Computed values

crystal  case  theory  remark  result
beta-Si3N4  Al_Si-Si_N complex, charge +2, on the N site with 3 Si at 1.73 Å, atom: N with 2 Si at 1.72 to 1.73 Å and 1 Al at 1.81 Å, 1.8 Å from the defect  HSE06 ΔSCF on r²SCAN geometries  such values missed their lab check  nitrogen 1s core-electron binding energy minus its value at the same site in the defect-free lattice 0.60 eV; N 1s core-level shift with respect to the site-averaged pristine bulk value 0.70 eV
bare CoSi2(111), ending in a Si-Co-Si trilayer  N atom (bonded to 2 C and Si) of intact adsorbed SiH(NMe2)3, coverage 0.91 per nm²  PBEsol ΔSCF on r²SCAN+rVV10 geometries  not checked against measurements; at best metastable, as a reacted form is lower; the hole is probably overscreened in this small cell; a charge-transfer final state, so the main line may lie higher  N 1s core-electron binding energy shift (ΔCEBE) from N attached to 2 C and one Si in gaseous (Me2N)3SiH, with the substrate's pre-adsorption work function φ added 1.43 eV